crystal	method	computed E$_{gap}$ [eV]	experimental value
cubic AlLaO$_{3}$	hybrid DFT (HSE06)	4.81	AlLaO3 (perovskite, R-3c): band gap 5.6 eV